According to r²SCAN+rVV10, a surface Ti atom (bonded to 6 O, and to F of the adsorbate; 1.5 Å below the adsorbate-free surface's top heavy atom) beside reacted F2 (split into 2 × F (on Ti)) on clean anatase TiO<sub>2</sub>(101) (coverage 0.86 × 10¹⁴ cm⁻²) (remark: other products may be lower) has a shortest Ti–O bond length of 1.87 angstrom, a max. Ti-O bond distance of 2.12 angstrom and a d(Ti–F_ads) of 1.97 angstrom.

According to r²SCAN+rVV10, a surface Ti atom (bonded to 3 O, and to 2 O of the adsorbate; 0.6 Å above the adsorbate-free surface's top heavy atom) beside reacted O2 (turned into HO2 (with H from the slab, on Ti)) on O-terminated TiN(111) (1 ML of O on the sites of the next N layer, with H on one third of the O atoms) (coverage 1.08 × 10¹⁴ cm⁻²) (remark: an idealized termination; other products may be lower) has a shortest Ti–O bond length of 1.84 angstrom, a max. Ti-O bond distance of 1.85 angstrom, a shortest Ti–O bond length to the adsorbate of 1.87 angstrom and a longest Ti–O bond length to the adsorbate of 2.17 angstrom.